Calculated properties

Formula; Case; Method; Remark; Substitution energy [eV]
NaCl-type GaTe; point defect I_Te, site fraction 1/16; PBEsol; doubtful; -0.1